DFT results

A Zn atom (bonded to 5 O at 1.92 to 2.23 Å) in amorphous InGaZnO4 of low density (5.53 g/cm³) (defect-free, quenched sample 4) was studied in r2SCAN meta-GGA (remark: such values missed their lab check; a learned potential made the glass), where its quadrupole coupling C_Q of ⁶⁷Zn equals -13.3 MHz and its field-gradient asymmetry η equals 0.22.